{"formula": "a Si vacancy with added H near the interface of Si3N4 on Si(001)", "case": "3.8 Å into the Si from interface 1", "xc": "HSE06", "remark": "one site in one model; the passivant doesn't stay bonded at the defect; its rebonding leaves an atom further out short of a bond; this method missed its lab check", "isotropic 29Si hyperfine splitting constant of the atom bearing the most spin density, in the +2 charge state [MHz]": -245.8}
{"formula": "near-interface H interstitial at Si3N4 on GaN(1-100)", "case": "1.3 Å into the amorphous Si3N4 from interface 2, bonded to 1 N at charge +1, bonded to 1 Si at charge -1", "xc": "HSE06", "remark": "one site in one model; the H stays a proton, with its electrons on the stack's own atoms; this method missed its lab check", "isotropic 29Si hyperfine splitting constant of the atom bearing the most spin density, in the 0 charge state [MHz]": -455.9}
{"formula": "near-interface Si vacancy in HfO2/Si(001)", "case": "3.0 Å into the Si from interface 2, the lower (001) face of Si against HfO2, at a site bonded to 4 Si", "xc": "HSE06", "remark": "one site in one model; this method missed its lab check", "isotropic 29Si hyperfine splitting constant of the atom bearing the most spin density, in the +1 charge state [MHz]": -271.2}
{"formula": "a Ge vacancy near the interface of SiO2 on Si0.75Ge0.25(001) strained to Si", "case": "6.1 Å into the Si0.75Ge0.25 from interface 2, at a site bonded to 1 Ge + 3 Si", "xc": "HSE06", "remark": "one site in one model; this method missed its lab check", "isotropic 29Si hyperfine splitting constant of the atom bearing the most spin density, in the +1 charge state [MHz]": -275.3}
{"formula": "Si-site vacancy close to the interface of a Hf0.5Zr0.5O2/SiO2 bilayer on Si(001)", "case": "7.2 Å into the Si from interface 1, the upper (001) face of Si against SiO2, at a site bonded to 4 Si", "xc": "HSE06", "remark": "one site in one model; the defect moves or rebonds away from this site; this method missed its lab check", "isotropic 29Si hyperfine splitting constant of the atom bearing the most spin density, in the -1 charge state [MHz]": -296.7}
{"formula": "H interstitial close to the SiO2/Si(001) interface, 1.5% biaxially strained in tension", "case": "1.2 Å into the amorphous SiO2 from interface 1, bonded to 1 Si at charge +1, bonded to 1 H at charge -1", "xc": "HSE06", "remark": "one site in one model; its rebonding leaves an atom further out short of a bond; the H stays a proton, with its electrons on the stack's own atoms; this method missed its lab check", "isotropic 29Si hyperfine splitting constant of the atom bearing the most spin density, in the 0 charge state [MHz]": -180.4}
{"formula": "O vacancy in the near-interface region of SiO2 on polar-face Al0.25Ga0.75N", "case": "3.6 Å into the amorphous SiO2 from interface 1, the metal face, (0001), of Al0.25Ga0.75N against SiO2, at a site bonded to 2 Si", "xc": "HSE06", "remark": "one site in one model; this method missed its lab check", "isotropic 29Si hyperfine splitting constant of the atom bearing the most spin density, in the +1 charge state [MHz]": -1114.6}
{"formula": "H-decorated V_C near the SiO2/polar-face 4H-SiC interface", "case": "3.8 Å into the 4H-SiC from interface 1, the Si face, (0001), of 4H-SiC against SiO2", "xc": "HSE06", "remark": "one site in one model; this method missed its lab check", "isotropic 29Si hyperfine splitting constant of the atom bearing the most spin density, in the +2 charge state [MHz]": -113.6}
{"formula": "near-interface V_O–H defect in the o-HfO2(100)/a-SiO2 stack", "case": "0.3 Å into the orthorhombic HfO2 from interface 1", "xc": "HSE06", "remark": "one site in one model; the passivant doesn't stay bonded at the defect; its depth differs with its charge; this method missed its lab check", "isotropic 29Si hyperfine splitting constant of the atom bearing the most spin density, in the 0 charge state [MHz]": 10.4}